crystal	system	method	remark	adsorption energy (negative if bound) [eV]
SiCl$_4$ adsorbed on F-bearing α-quartz SiO$_2$(0001) (9.7 F per nm²)	molecularly adsorbed at 0.70 per nm²	HSE06-D3//r²SCAN+rVV10	not checked against measurements	-0.34